rhombohedral MnPdS<sub>2</sub> (space group No. 166) by PBEsol => orbital moment m<sub>orb</sub> of the most strongly magnetic element 0.009 Bohr magnetons
orthorhombic Y<sub>2</sub>ScInN<sub>4</sub> (space group No. 25) by PBEsol => formation energy per atom -1.39 eV/atom
hexagonal YNi<sub>2</sub>Ge (space group No. 194) by PET-OMat-S (machine-learned potential) => C44 42.99 GPa, Hill-averaged Poisson ratio 0.299, longitudinal sound velocity v<sub>l</sub> (polycrystalline) 4.785 km s⁻¹, transverse acoustic velocity v<sub>T</sub> in polycrystalline form 2.561 km s⁻¹, Debye temperature derived from elastic moduli 336.1 K
famatinite-type In<sub>0.75</sub>Ga<sub>0.25</sub>As, uniaxial [001] strain of -3% by PBEsol => total energy per atom referenced to zero strain 3.727 meV/atom, uniaxial tensile stress (negative in compression) -1.443 GPa
cubic NbZrAl<sub>4</sub> (space group No. 216) by r²SCAN => cell volume per atom 16.6 Å^3/atom
TlTi$_2$N (space group R3m, rhombohedral) by MACE-MPA-0 (machine-learned potential) => min. optical phonon freq. at Γ (imag. as negative) 68.09 cm⁻¹
CsCdZn3As3 (space group Pmm2) by PBEsol+D3 => cell volume per atom 23.0 Å^3/atom
hexagonal In<sub>2</sub>Se (space group No. 194) by HSE06 => DOS within ~0.2 eV of E<sub>F</sub> 0.291 states/eV per atom
BaSrMn4O8 (space group P-31m) by PET-OMat-S (machine-learned potential) => min. optical phonon freq. at Γ (imag. as negative) -266.5 cm⁻¹
Pb₂Zn₂KRb₃ (space group #6), -2.25% biaxial strain in the (001) plane by PET-OMAD-S (machine-learned potential) => total energy per atom referenced to zero strain 1.545 meV/atom, mean in-plane stress σ<sub>∥</sub> (positive = tensile) -0.241 GPa
orthorhombic YNiCu (space group No. 51), biaxially strained by -1% in the (100) plane by r²SCAN => cell volume per atom 17.5 Å^3/atom
trigonal Ni<sub>3</sub>CuAl<sub>2</sub> (space group No. 156) by PBEsol => cell volume per atom 11.8 Å^3/atom